Calculated properties

Compound, Symmetry, System, Theory, Remark, Result
a-InGaZnO4 obtained at a quenching rate of 270 K ps⁻¹, -, "O atom (bonded to 4 Zn; 2.74 Å from the defect) at an O vacancy holding two H (charge +2; as one H on metal and a hydroxyl; the missing O was bonded to 2 In and 1 Ga; nearest metals Ga at 1.8 Å, In at 2.4 Å, Zn at 2.9 Å, In at 3.0 Å and In at 3.7 Å)", DFT (r2SCAN), "not checked against measurements; a learned potential made the glass; without the cell's charged background, about 0.2 eV higher per unit of positive charge; with the core hole its sign may differ", "O 1s binding energy shift in the initial-state approximation, relative to the O mean in the pristine film -0.06 eV; O 1s binding energy shift without final-state effects, relative to the same atom in the absence of the defect 0.09 eV"
HfZrO4, P21, "H substituting for O, ordered alloy, substitution at a 2a site surrounded by 2 zirconium, 1 hafnium and 1 oxygen atoms on average 2.21 Å away, atoms exchanged with the pure elemental phases", r2SCAN with HSE06 band edges, not checked against measurements, "defect formation enthalpy with the Fermi energy at midgap 4.03 eV; energetically most favorable charge state, Fermi level halfway between VBM and CBM 1 e"
wurtzite GaN, P63mc, "Ni interstitial defect, most stable geometry for each charge state", DD-r2SCAN, not checked against measurements, double donor level (+/2+) above Ev 1.71 eV; pressure coefficient of the (+2/+1) charge transition level with respect to the valence band edge 8 meV/GPa; pressure coefficient of the depth of the (+2/+1) charge transition level below the conduction band edge 30 meV/GPa
amorphous HfO2 with 6.7 OH per nm², -, "MoO2Cl2 adsorbed on a full inhibitor layer of trimethoxy(propyl)silane (bound by Si(nPr)(OMe)3 + H* → SiC5H13O2* + CH4O; 2.5 per nm²), 1.19 nm² cell", r2SCAN+rVV10, not checked against measurements; one patch of a glass that a learned potential made, E_ads of the molecule (negative = bound) -0.39 eV
gaseous TeCl(NH2), -, name: amidochlorotellurium, ωB97X-D3(BJ), -, Te–Cl separation 2.348 Å; Te–N separation 1.967 Å; ∠Cl–Te–N 101 degrees
"Si(111), with one OH on each top Si atom", -, "reaction O-H* + HfCl4 → O-HfCl3* + HCl (first ligand exchange), 1.15 nm² cell", r2SCAN+rVV10, not checked against measurements, "adsorption energy before reaction, E(adsorbed) − E(separated) -1.16 eV; reaction energy from separated reactants to separated products -1.06 eV; product-complex energy relative to the separated reactants (products adsorbed, not yet desorbed) -1.17 eV; desorption energy E_des (gaseous product) 0.11 eV"
the reaction CH3CH* → CH3C* + H* on Si-terminated tetragonal MoSi2(112), -, -, harmonic transition-state theory on optB88-vdW//rev-vdW-DF2, the same calculation in rev-vdW-DF2 missed its lab check on barriers, log10(kf/s⁻¹) at 200 °C 6.0; log10(kf/s⁻¹) at 300 °C 7.2; log10(kf/s⁻¹) at 400 °C 8.1; base-10 logarithm of the per-site reverse rate constant in s⁻¹ at 300 °C and unit coverages 3.5
the gas-phase reaction SnCl4(py) → SnCl4 + pyridine, -, py: pyridine, a collision-limit estimate on r2SCAN-D4//PBE0-D3(BJ), not checked against measurements, log10 of the upper limit to the high-pressure-limit rate constant (s⁻¹) at 200 °C 10.5; log10 of the upper limit to the high-pressure-limit rate constant (s⁻¹) at 300 °C 11.8; log10 of the upper limit to the high-pressure-limit rate constant (s⁻¹) at 400 °C 12.7
single gas-phase pair of neutral Sc and Lu atoms, -, "Lu → Sc (at rest), vs. E_lab, classical scattering on the repulsive part of V(r), lowest state found", scalar-relativistic r2SCAN, not checked against measurements, nuclear stopping cross-section εn at an incident energy of 489 eV 651 eV Å²; nuclear stopping cross-section εn at an incident energy of 1468 eV 1230 eV Å²; nuclear stopping cross-section εn at an incident energy of 4892 eV 2270 eV Å²; nuclear stopping cross-section εn at an incident energy of 14676 eV 3600 eV Å²
clean copper (100) surface, -, "ordered monolayer of the carboxylic acid C3H6O2 (R-COOH → RCOO* + ½ H2, R = ethyl), grafting density 5.26 molecules/nm², 2 per simulation cell", BEEF-vdW on rev-vdW-DF2 geometries, not checked against measurements, SAM formation energy per molecule vs the unfunctionalized surface and gas-phase precursor (negative if exothermic) -0.74 eV; work function of the bare surface 4.74 eV
clean tungsten (110) surface, -, "ordered monolayer of the alcohol C4H10O (R-OH → RO* + ½ H2, R = butyl), grafting density 3.54 molecules/nm², 1 per simulation cell", rev-vdW-DF2, this kind of calculation missed its lab check, "monolayer thickness (top atom of the uncoated surface to top atom of the molecules, excluding H) 4.6 Å"
gaseous Au(NH3), -, name: amminegold, ωB97M-V without VV10//ωB97X-D3(BJ), not checked against measurements, electronic contribution to the mean static polarizability 9.15 Å³
bare RuAl(110), -, "Al atom (in AlCl2; bonded to 2 Cl, and to 2 Ru of the surface) of reacted AlCl3 (split into AlCl2 (on Ru) and Cl (on Al and Ru)), coverage 1.00 per nm²", r2SCAN ΔSCF on r2SCAN+rVV10 geometries, "its lab check passed, but had no case like this; other products may be lower", binding energy offset of the aluminum 2p3/2 photoemission peak from the substrate's own peak 1.72 eV; Al 2p3/2 BE shift from the substrate line (initial-state part only) 1.59 eV; final-state contribution to the Al 2p3/2 core-level shift relative to the substrate peak 0.13 eV
AlN(10-10) surface with each top-layer Al capped by one NH2 and each top-layer N by one H, -, "band of the Al-N stretch of NH2 bonded to Al (mixed with the motion of the slab's own bonds; one mode per cell) at the reacting site after the step N-H* + Hf(NEtMe)4 → N-Hf(NEtMe)3* + HNEtMe, 0.9 nm² supercell", rev-vdW-DF2, the product may have lower forms, avg. bond length (stretching bonds) 1.839 Å
H2Se adsorbed on the bare (111) facet of Rh, -, "coverage 1.01 per nm², reacted: split into Se (on Rh) and 2 × H (on Rh), 2 Se-H bonds opened", r2SCAN+rVV10, this method missed its lab check; other products may be lower, "reaction energy for chemisorption from the gas, with reaction at the surface (negative = exothermic) -4.06 eV"
Pt, Fm-3m, Mg on Pt's site, RPBE, the same calculation in PBEsol missed its lab check, "V_rel -0.2 Å³; formation energy sensitivity to equibiaxial tensile strain in the (111) plane, ∂E_form/∂ε 2 meV/%; dE_f/dε (uniaxial stress ∥ [100], tensile ε > 0) 0 meV/%"
amorphous indium gallium zinc oxide with an atomic ratio of In:Ga:Zn = 2:1:1, -, "In atom (bonded to 5 O; 2.74 Å from the defect) at interstitial H (charge +1; as a hydroxyl; nearest metals In at 2.6 Å, Ga at 2.6 Å, In at 2.7 Å, Ga at 2.8 Å and In at 2.8 Å)", DFT (r2SCAN), "not checked against measurements; a learned potential made the glass; without the cell's charged background, about 0.2 eV higher per unit of positive charge; with the core hole its sign may differ", "In 1s binding energy shift in the initial-state approximation, relative to the In mean in the pristine film 0.14 eV; In 1s binding energy shift without final-state effects, relative to the same atom in the absence of the defect 0.38 eV"
Si2H6 adsorbed on Si-terminated C54-TiSi2(111) precovered with 10.3 Cl per nm², -, 1.36 nm² cell, r2SCAN+rVV10//rev-vdW-DF2, the same calculation in rev-vdW-DF2 missed its lab check on clean surfaces; the surface itself rearranges; the layer rearranges into a lower form than its reference; an adsorbed state may be short-lived; it may split as it lands; the layer has a lower arrangement that the search missed; may include a further rebuilding of the surface, energy of adsorption (negative = exothermic) -0.29 eV
"model SiOCH: methylated a-SiO2, 2.8 Si-CH3 nm⁻², 1.4 OH nm⁻²", -, "reaction O-H* + SiCl4 → O-SiCl3* + HCl, 1.45 nm² surface unit cell", r2SCAN+rVV10, not checked against measurements; one patch of a glass that a learned potential made; the slab may have a lower form, "reaction energy with the products still adsorbed, referenced to the separated reactants -0.77 eV; reaction energy from the separated reactants to the separated products -0.52 eV; desorption energy E_des of the gas-phase product 0.25 eV"
reaction Ru(chd)(CO)2* → Ru(CO)2* + chd* on Ru/Si-terminated CsCl-type RuSi(110), -, "chd: 1,3-cyclohexadiene", harmonic transition-state theory on rev-vdW-DF2, this method missed its lab check on barriers, log10(kf/s⁻¹) at 200 °C -1.0; log10(kf/s⁻¹) at 300 °C 1.4; log10(kf/s⁻¹) at 400 °C 3.2; base-10 logarithm of the per-site reverse rate constant in s⁻¹ at 300 °C and unit coverages 2.6
the reaction Al(CH3CH(CH2)CH3)* + H* → Al* + CH3CH(CH3)CH3* on Al/Ir-terminated IrAl(110), -, -, r2SCAN+rVV10//rev-vdW-DF2, this method puts whole depositions too far uphill, ΔrE for separately adsorbed species 0.77 eV
single gas-phase pair of neutral Kr and Bi atoms, -, "lowest-lying state found, taken as positive with the positive pole at Bi", scalar-relativistic r2SCAN, -, dipole moment function μ(R) at R = 0.35 Å -4.38 D; dipole moment function μ(R) at R = 0.4 Å -2.33 D; dipole moment function μ(R) at R = 0.45 Å 1.24 D; dipole moment function μ(R) at R = 0.5 Å 1.72 D; dipole moment function μ(R) at R = 0.6 Å -0.73 D; dipole moment function μ(R) at R = 0.7 Å -4.16 D
aqueous [Ta(C2H3O2)(OH)4(H2O)], -, "octahedral, singlet, ligand bound by 1 carboxyl O; ligand, in any protonation state: acetate", B3LYP-D4/C-PCM with 12 explicit outer waters, -, avg. d(Ta–O_carboxyl) 2.161 Å; mean tantalum–oxygen distance for coordinated OH⁻ 1.925 Å; Ta–water bond distance (avg.) 2.293 Å; number of hydrogen bonds donated to outer-sphere water molecules 5; H-bond count with outer waters (solute as acceptor) 4
N on O's site in amorphous In-Ga oxide (In:Ga = 1:5), -, "at an O site originally bonded to Ga at 1.87 Å, Ga at 1.89 Å, In at 2.13 Å", HSE06 (relaxed in HSE06), "a learned potential made the glass; not checked against measurements, and a related check on crystals missed; one site in one model", correlation energy U -0.26 eV
COH(a) → OH(a) + C(a) on the ruthenium (10-11) surface, -, -, rev-vdW-DF2, not checked against measurements, ΔrE for separately adsorbed species -0.77 eV
the reaction Hacac* → acac* + H* on Ir(211), -, "Hacac: acetylacetone (enol), acac: acetylacetonate", rev-vdW-DF2, -, "O-H bond length in the transition state (breaking bond) 1.33 Å; ν_imag of the transition state (magnitude, slab frozen) 1355 cm^-1; transition-state net Bader charge of the adsorbate -0.31 e; zero-point energy correction to the forward activation energy -0.20 eV"
NbPtGe, Pnma, "r2SCAN structure, axes b < a < c", r2SCAN + Boltzmann transport with a constant mean free path, this method missed its lab check, "295 K Hall concentration (unsigned, from the mean Hall coefficient) 1.58 ×10²² cm⁻³; 295 K Hall mobility per nm of MFP 1.94 cm²/Vs"
(31-42) twin in hcp Re, -, -, DFT (PBEsol), not checked against measurements; may depend on the cell's size, W_sep (work of separation) 5.69 J/m2
InAl7N8, Cm, "W on In's site, an ordered alloy", hybrid DFT (HSE06), -, zero-phonon line for hole capture in charge state +1 2.31 eV; relaxation energy for hole capture in charge state +1 0.72 eV; mean energy of the phonons coupled to hole capture by a centre of charge +1 87 meV; lower bound on the Huang–Rhys factor S for hole capture in charge state +1 8.3; classical activation energy for non-radiative capture of a hole by the defect with charge +1 0.87 eV; emission maximum assuming radiative hole capture by a center of charge +1 1.59 eV
a-Si3N4 surface at coverages of 4.3 nm⁻² for NH2 and 4.3 nm⁻² for NH, -, "etch step (*N)3SiF + HF(g) → (*N)2SiF2 + *NH (HF breaking the Si-N back bond, with a neighbouring group of the surface as the proton's relay), 1.16 nm² slab cell, reaction at the Si with starting bonds of 1.61 Å to F and 1.74, 1.74 and 1.75 Å to N, of which the 1.74 Å one is cleaved", HSE06-D3(BJ)//r2SCAN+rVV10, "one patch of a glass that a learned potential made; one site of one small amorphous model; the saddle covers only a later part of the step; the surface is metastable, as it has a lower form", "calculated thin-slab bandgap (transition state, surface states included) 4.53 eV"
the gas-phase reaction TeH(tBu) → TeH + tBu, -, -, a collision-limit estimate on CCSD(T)//PBE0-D3(BJ), not checked against measurements; spin-orbit coupling is treated only roughly, log10 of the upper limit to the high-pressure-limit rate constant (s⁻¹) at 200 °C -4.5; log10 of the upper limit to the high-pressure-limit rate constant (s⁻¹) at 300 °C -0.6; log10 of the upper limit to the high-pressure-limit rate constant (s⁻¹) at 400 °C 2.2
gas-phase DEA reaction AlHBr2 + e⁻ → AlBr2 + H⁻, -, -, PBE0-D3(BJ)//ωB97X-D3(BJ), not checked against measurements, "Eth (thermochemical, 0 K) 2.69 eV"